Simulation summary

Calculations on C2CrTi (space group R-3m, No. 166) with DFT (LDA) yield a DOS within ~0.2 eV of EF of 0.490 states/eV per atom and an average electron speed at the Fermi level of 2.815 10⁵ m/s.
Calculations on Ge2HfTi (space group Pmma, No. 51) (biaxial ε∥ = +1%, (001) plane) with DFT-PBE yield a DOS within ~0.2 eV of EF of 0.496 states/eV per atom.
With DFT-PBE, we obtain for TaAs (space group P63/mmc) a DOS within ~0.2 eV of EF of 0.323 states/eV per atom.
With SCAN, we obtain for Ru3Si3Ta2V (space group Amm2, No. 38) a DOS within ~0.2 eV of EF of 0.533 states/eV per atom, a spin polarization near the Fermi level of 21.24 % and a maximum spin magnetic moment on a single atom of 1.555 μ_B.
With revTPSS, we obtain for Ti6SiSb (space group P-6m2) (at 7.5 GPa) a DOS within ~0.2 eV of EF of 1.042 states/eV per atom.
Calculations on ReSTe (space group R3m, No. 160) with PBE+D3(BJ) yield a DOS within ~0.2 eV of EF of 0.751 states/eV per atom and an average electron speed at the Fermi level of 3.197 10⁵ m/s.
Calculations on HgSe3Zn2 (space group Immm, No. 71) with DFT-PBEsol yield a DOS within ~0.2 eV of EF of 0.382 states/eV per atom.
With DFT-PBEsol, we obtain for AsFe (space group Pnma, No. 62) (at the lattice parameters of FeP) (remark: doubtful) a DOS within ~0.2 eV of EF of 0.325 states/eV per atom.